KNaIn2IBr3 (Pm) was studied in PBEsol+SOC (remark: doubtful: it includes the strain energy of another functional's geometry), where its ΔE_mix vs. P2/m KNaIn2I4 and P2/m KNaIn2Br4 equals 1.386 meV per atom.